Calculations on Be on Al's site next to Be on Al's site in wurtzite AlN [P63mc] (charge -1, spin 1/2, about Cs symmetry, nucleus: N with 1 Be at 1.77 Å and 2 Al at 1.88 Å, with the most spin) with r2SCAN on HSE06 geometries yield a C_Q(¹⁴N) of 5.61 MHz and a N↑ − N↓ in the atom's Voronoi cell of 0.750 electrons.